{"formula": "clean ZnS(110) in the B3 (zinc-blende) structure", "case": "etch step SF6(g) → F and SF5, at the surface (SF6 breaking its S-F bond), 1.22 nm² surface cell", "xc": "rev-vdW-DF2//r2SCAN+rVV10", "remark": "not checked against measurements; a lower path may exist; no saddle was found; other bonds change too", "activation energy from the adsorbed state [eV]": 1.10, "overall activation energy, taken as the largest climb from any state to a later one [eV]": 1.10}
{"formula": "α-cristobalite SiO2(101) with a single-silanol density of 4.9 nm⁻²", "case": "reaction O-AlMe(OiPr)* + OH → O-Al(OiPr)(CH2)* + H2O (hydrogen abstraction by a radical; following O-H* + AlMe2(OiPr) → O-AlMe(OiPr)* + CH4; the grafted Al is bonded to one O and one OH of the surface), 1.63 nm² supercell", "xc": "r2SCAN+rVV10", "remark": "not checked against measurements; no saddle was found", "E_act, referenced to the start of the path [eV]": 0.00, "overall barrier height including desorption, max(E_j − E_i) over all states i and later states j [eV]": 0.97}
{"formula": "bare (10-10) surface of wurtzite ZnO", "case": "reaction Ti(OiPr)4 → Ti(OiPr)3* + OiPr* (dissociative adsorption), 1.34 nm² surface cell", "xc": "rev-vdW-DF2//r2SCAN+rVV10", "remark": "r2SCAN+rVV10 missed its lab check on barriers; a lower path may exist; crowded by its periodic images", "activation energy from the adsorbed state [eV]": 0.81, "transition-state energy relative to the separated reactants [eV]": -2.24, "reverse barrier [eV]": 0.04}
{"formula": "(0001) surface of fluorinated α-Al2O3, 10.2 F atoms/nm²", "case": "ligand transfer F* + AlCl(CH3)2 → CH3* + AlFCl(CH3), which hands CH3 to a top Al atom (originally bonded to 2 O and 2 F; already with 1 CH3 in place of as many F), 1.37 nm² surface cell", "xc": "ωB97M-V//r2SCAN+rVV10", "remark": "r2SCAN+rVV10 missed its lab check on barriers; a higher saddle may lie on the way; a lower path may exist; the saddle may be that of another motion; the starting surface has a lower form", "activation energy from the adsorbed state [eV]": 2.07, "transition-state energy relative to the separated reactants [eV]": 0.39, "activation energy of the reverse reaction, measured from the adsorbed products [eV]": 0.77}
{"formula": "amorphous Si3N4 functionalized with NH2 (4.3/nm²) and NH (4.3/nm²)", "case": "etch step (*N)3SiF + HCl(g) → (*N)2SiClF + *NH (HCl breaking the Si-N back bond), at the Si atom initially bonded to one F (1.60 Å) and three N (1.73, 1.76, 1.78 Å), 1.73 Å bond cleaved, 1.16 nm² surface cell", "xc": "HSE06-D3(BJ)//r2SCAN+rVV10", "remark": "r2SCAN+rVV10 missed its lab check on barriers; a higher saddle may lie on the way; a lower path may exist; a proton is already shared or passed in the adsorbed state; its edge-sharing tetrahedra may be unusually reactive; one patch of a glass that a learned potential made; one site of one small amorphous model; the surface is metastable, as it has a lower form", "activation energy from the adsorbed state [eV]": 1.69}
{"formula": "amorphous Si40O70 (SiOₓ, x = 1.75)", "case": "reaction Si-Si + H2 → Si-H + H-Si of one molecule with one Si-Si bond, for the bond that gave the lowest TS in the search", "xc": "PBE0-D3(BJ) on r2SCAN+rVV10 geometries", "remark": "barely checked against measurements; the glass is a bond-switching model; probably about 0.2 eV too low, to judge by coupled cluster on molecules", "E_act with respect to the molecule's most favorable state next to the bond [eV]": 2.42}
{"formula": "H-terminated Si(111)", "case": "reaction SiH3CH3(g) + H* → SiH2CH3* + H2(g) (exchange with a surface group; the two bonds swap partners) at a surface Si atom, 1.15 nm² surface cell", "xc": "ωB97M-V//r2SCAN+rVV10", "remark": "not checked against measurements", "activation energy from the adsorbed state [eV]": 2.72, "transition-state energy relative to the separated reactants [eV]": 2.50, "reverse reaction barrier relative to the adsorbed product state [eV]": 2.71, "energetic span δE, max(E_j − E_i) with state j after state i, desorption included [eV]": 2.72}
{"formula": "otherwise chlorine-terminated Si(001)-2×1 surface", "case": "reaction I* + H* → HI(g) (recombinative desorption) at the two atoms of one dimer (Ge-I and Ge-H), 2.36 nm² supercell", "xc": "HSE06-D3(BJ)//r2SCAN+rVV10 with a ωB97M-V cluster correction", "remark": "r2SCAN+rVV10 missed its lab check on barriers", "activation energy E_a [eV]": 1.84, "reverse barrier height measured from the adsorbed product state [eV]": 0.21, "overall barrier height including desorption, max(E_j − E_i) over all states i and later states j [eV]": 2.47}
{"formula": "Ta3N5 with an amorphous structure", "case": "reaction Ta-N + CH3OH → Ta-OCH3 + H-N of one molecule with one Ta-N bond, attack on the Ta of an TaN5 unit at one 1.98 Å bond chosen for a low saddle point, leaving N shared by 3 Ta at 95° and 159° to that bond", "xc": "r2SCAN on r2SCAN+rVV10 geometries", "remark": "barely checked against measurements; a learned potential made the glass; other bonds change too; probably about 0.2 eV too low, to judge by coupled cluster on molecules; the search is unsure in glasses with a metal; includes the molecule's move from another atom, where it may react more easily; the attacked bond doesn't fully break", "E_act with respect to the molecule's most favorable state next to the bond [eV]": 0.52}
{"formula": "InN(10-10) clean surface", "case": "reaction GaCl3(g) → GaCl2* + Cl* (dissociative adsorption; GaCl2 goes to the In atom and Cl to the N atom) at two top atoms that face each other across a trough (bare In and bare N), 1.61 nm² surface cell", "xc": "r2SCAN+rVV10", "remark": "this method missed its lab check on barriers; a carrier lies partly on the slab's underside", "activation energy from the adsorbed state [eV]": 2.47, "transition-state energy relative to the separated reactants [eV]": -1.14, "reverse barrier [eV]": 0.07}
{"formula": "clean (100) surface of NiO", "case": "etch step SOCl2(g) → Cl (on 1 Ni) + SOCl (on 2 Ni and 1 O), with the surface's Ni-O parted (SOCl2 breaking its S-Cl bond), 1.38 nm² surface cell", "xc": "HSE06-D3(BJ)//r2SCAN+rVV10", "remark": "not checked against measurements; no Hubbard U; the path starts from an adduct; the saddle covers only a later part of the step; the saddle may be that of another motion", "ΔE‡ relative to the initial state [eV]": 0.76, "transition-state energy relative to the separated reactants [eV]": -1.26}
{"formula": "hydroxylated monoclinic HfO2(-111), with 2.3 terminal OH and 2.3 bridging OH per nm²", "case": "reaction O-BCl2* + H2O → O-BCl(OH)* + HCl (co-reactant's ligand exchange; following O-H* + BCl3 → O-BCl2* + HCl; the grafted B is bonded to two O of the surface), 1.31 nm² cell", "xc": "r2SCAN+rVV10", "remark": "this method missed its lab check on barriers; the barrier may be largely the molecule's release from another site; the reference surface relaxed to a lower form", "activation energy from the adsorbed state [eV]": 1.69, "transition-state energy relative to the separated reactants [eV]": 0.39}
{"formula": "bare Rh(111)", "case": "reaction Pt(MeCp)Me3 → Pt(MeCp)Me2* + Me* (dissociative adsorption), 0.99 nm² cell", "xc": "rev-vdW-DF2//r2SCAN+rVV10", "remark": "r2SCAN+rVV10 missed its lab check on barriers; a barrierless path may exist; a lower path may exist; its electronic state is in doubt; r2SCAN+rVV10's magnetism here may be an artefact", "activation energy from the adsorbed state [eV]": 0.57, "transition-state energy relative to the separated reactants [eV]": -0.32, "reverse barrier [eV]": 0.17, "overall reaction barrier, maximum energy rise from any state to a subsequent state [eV]": 0.57}
{"formula": "(100) surface of β-ZrF4 with one ZrF4 unit added", "case": "ligand transfer F* + BCl3 → Cl* + BFCl2, which hands Cl to the added Zr atom (originally bonded to 6 F), 1.54 nm² surface cell", "xc": "r2SCAN+rVV10", "remark": "this method missed its lab check on barriers", "activation energy from the adsorbed state [eV]": 0.06, "transition-state energy relative to the separated reactants [eV]": -0.34, "reverse barrier (from the adsorbed state) [eV]": 0.34}
{"formula": "clean AlN(10-10)", "case": "reaction GaCl3(g) → GaCl2* + Cl* (dissociative adsorption; GaCl2 goes to the N atom and Cl to the Al atom) at two top atoms that face each other across a trough (bare Al and bare N), 1.23 nm² cell", "xc": "r2SCAN+rVV10", "remark": "this method missed its lab check on barriers; other bonds change too", "activation energy from the adsorbed state [eV]": 0.25, "transition-state energy relative to the separated reactants [eV]": -3.73, "reverse barrier [eV]": 0.05}
{"formula": "clean Si(001)-2×1 with +3.0% in-plane biaxial strain", "case": "reaction In (adatom) + Si (top layer) → In (top layer) + Si (adatom) (an adatom's exchange into the top layer), 2.51 nm² surface cell", "xc": "RPBE//r2SCAN+rVV10", "remark": "not checked against measurements; a bare dimer is flat rather than buckled in some state; a structure isn't fully relaxed; its electronic state is in doubt; on this stretched face a flat dimer may be lower", "forward activation energy [eV]": 1.94, "reverse barrier [eV]": 0.98}
{"formula": "LiF(100) surface", "case": "ligand transfer F* + Si(CH3)3(OCH3) → OCH3* + SiF(CH3)3, which hands OCH3 to a top Li atom (originally bonded to 5 F), 1.18 nm² surface cell", "xc": "RPBE//r2SCAN+rVV10", "remark": "r2SCAN+rVV10 missed its lab check on barriers; a lower path may exist; a surface atom is also pulled from its site", "activation energy from the adsorbed state [eV]": 2.17, "transition-state energy relative to the separated reactants [eV]": 2.47, "activation energy of the reverse reaction, measured from the adsorbed products [eV]": 0.39}
{"formula": "a-Si2N2O slab carrying 1.7 NH2, 3.4 OH and 3.4 NH per nm² of surface", "case": "etch step (*O)SiF3 + H2O(g) → *OH + SiF3(OH)(g) (H2O breaking the last Si-O back bond; once the site has reacted with 2 HF; the site also has a dative bond to *NH2), reacting Si with initial Si–F 1.64, 1.64, 1.67 Å, Si–N 1.74 Å and Si–O 1.77 Å, 1.77 Å bond cleaved, 1.18 nm² supercell", "xc": "RPBE//r2SCAN+rVV10", "remark": "r2SCAN+rVV10 missed its lab check on barriers; a higher saddle may lie on the way; its edge-sharing tetrahedra may be unusually reactive; one patch of a glass that a learned potential made; one site of one small amorphous model; other bonds change too; the reference surface relaxed to a lower form; the surface is metastable, as it has a lower form", "activation energy from the adsorbed state [eV]": 1.93, "transition-state energy relative to the separated reactants [eV]": 1.64, "reverse barrier height (from an intermediate state) [eV]": 2.62}
{"formula": "clean (110) surface of IrO2", "case": "etch step CCl4(g) → CCl3 (on 1 Ir) + Cl (on 1 Ir), where the CCl3 is held only through its Cl, with no bond from its C to the surface (CCl4 breaking its C-Cl bond), 1.20 nm² surface cell", "xc": "RPBE//r2SCAN+rVV10", "remark": "not checked against measurements", "activation energy from the adsorbed state [eV]": 0.06, "transition-state energy relative to the separated reactants [eV]": -0.12, "overall activation energy, taken as the largest climb from any state to a later one [eV]": 0.06}
{"formula": "amorphous Si52N56H16 (a model of Si-rich SiN:H at 13 at.% H concentration)", "case": "reaction Si-Si + NH3 → Si-NH2 + H-Si of one molecule with one Si-Si bond, at one representative 2.34 Å bond, attacked Si coordinated to 3 N and 1 Si, leaving Si coordinated to 2 N and 2 Si at 98°, 118° and 121° to that bond", "xc": "r2SCAN+rVV10", "remark": "barely checked against measurements; the glass is a bond-switching model; other bonds change too; probably about 0.2 eV too low, to judge by coupled cluster on molecules; includes the molecule's move from another atom, where it may react more easily; leaves out any barrier to the bond's final parting", "E_act with respect to the molecule's most favorable state next to the bond [eV]": 1.35}
{"formula": "fluorinated β-Ga2O3(010) with 11.6×10¹⁴ F/cm²", "case": "ligand transfer F* + HBr → Br* + HF, which hands Br to a top Ga atom (originally bonded to 3 F and 2 O), 1.37 nm² surface cell", "xc": "RPBE//r2SCAN+rVV10", "remark": "r2SCAN+rVV10 missed its lab check on barriers; the barrier may be largely the molecule's release from another site; the surface is metastable, as it has a lower form", "forward barrier measured from an intermediate [eV]": 0.14}
{"formula": "4H-SiC(0001), with one H on each top Si atom", "case": "etch step (*C)3Si• + XeF2(g) → (*C)3SiF + XeF(g) (the dangling bond taking F from XeF2), 0.98 nm² cell", "xc": "r2SCAN+rVV10", "remark": "this method missed its lab check on barriers; no saddle was found; on the hexagonally stacked one of this polytype's two terraces; semilocal DFT tends to lower or remove radicals' barriers", "E_act (measured from the beginning of the reaction pathway) [eV]": 0.00, "maximum energy increase from any state to any later state along the reaction path, counting desorption [eV]": 0.13}
{"formula": "otherwise H-passivated Ge(001)-2×1 surface", "case": "reaction Si(SiH3)4(g) → Si(SiH3)3* + SiH3* (dissociative adsorption) at the two atoms of one dimer (bare Ge and bare Ge), 2.56 nm² surface cell", "xc": "RPBE//r2SCAN+rVV10", "remark": "r2SCAN+rVV10 missed its lab check on barriers; a lower path may exist", "activation energy from the adsorbed state [eV]": 1.44, "transition-state energy relative to the separated reactants [eV]": 1.69, "reverse barrier [eV]": 2.23, "overall reaction barrier, maximum energy rise from any state to a subsequent state [eV]": 1.69}
{"formula": "clean GaAs(001)-c(4×4)α surface", "case": "reaction Si2H6(g) → SiH3* + SiH3* (dissociative adsorption; SiH3 goes to the Ga atom and SiH3 to the As atom) at the two atoms of one dimer (bare Ga and bare As), mid-block dimer, 1.28 nm² periodic cell", "xc": "r2SCAN+rVV10", "remark": "this method missed its lab check on barriers", "activation energy from the adsorbed state [eV]": 1.20, "transition-state energy relative to the separated reactants [eV]": 0.66, "reverse barrier [eV]": 1.56, "overall reaction barrier, maximum energy rise from any state to a subsequent state [eV]": 1.20}
{"formula": "amorphous InGaZnO4 with a surface OH concentration of 6.9 per nm²", "case": "reaction O-H* + Ta(NMe2)5 → O-Ta(NMe2)4* + HNMe2 (first ligand exchange), 1.16 nm² surface cell", "xc": "rev-vdW-DF2//r2SCAN+rVV10", "remark": "r2SCAN+rVV10 missed its lab check on barriers; a barrierless path may exist; crowded by its periodic images; one patch of a glass that a learned potential made; the saddle may be that of another motion", "activation barrier from an intermediate [eV]": 0.30, "transition-state energy relative to the separated reactants [eV]": -1.36}
{"formula": "bare (11-20) face of GaN", "case": "reaction AsH3(g) → AsH2* + H* (dissociative adsorption; AsH2 goes to the Ga atom and H to the N atom) at two bonded surface atoms (bare Ga and bare N), 1.14 nm² supercell", "xc": "r2SCAN+rVV10", "remark": "this method missed its lab check on barriers; a higher saddle may lie on the way", "activation energy from the adsorbed state [eV]": 1.11, "transition-state energy relative to the separated reactants [eV]": 0.24, "reverse barrier [eV]": 2.05}
{"formula": "hydroxylated monoclinic ZrO2(-111), with 4.5 bridging OH per nm²", "case": "reaction O-H* + HfCp(NMe2)3 → O-Hf(C5H5)(NMe2)2* + HNMe2 (first ligand exchange), 1.33 nm² cell", "xc": "RPBE//r2SCAN+rVV10", "remark": "r2SCAN+rVV10 missed its lab check on barriers", "activation energy from the adsorbed state [eV]": 0.12, "transition-state energy relative to the separated reactants [eV]": 1.34, "reverse barrier height measured from the adsorbed product state [eV]": 0.84, "overall barrier height including desorption, max(E_j − E_i) over all states i and later states j [eV]": 1.34}
{"formula": "otherwise clean GaN(10-10) with one Sc atom in the nearest like top site that isn't bonded to the site", "case": "reaction CH3* + H* → CH4(g) (recombinative desorption) at two bonded surface atoms (Ga-CH3 and N-H), 1.32 nm² surface cell", "xc": "r2SCAN+rVV10", "remark": "this method missed its lab check on barriers", "forward activation energy [eV]": 2.44, "reverse reaction barrier relative to the adsorbed product state [eV]": 1.27}
{"formula": "bare Ge(001)-2×1 surface", "case": "reaction Si2H6(g) → Si2H5* + H* (dissociative adsorption; Si2H5 goes to the P atom and H to the Ge atom) at the two atoms of one dimer (bare Ge and bare P), 2.56 nm² surface cell", "xc": "r2SCAN+rVV10", "remark": "this method missed its lab check on barriers", "activation energy from the adsorbed state [eV]": 0.42, "transition-state energy relative to the separated reactants [eV]": -0.10, "reverse barrier [eV]": 1.40, "overall reaction barrier, maximum energy rise from any state to a subsequent state [eV]": 0.42}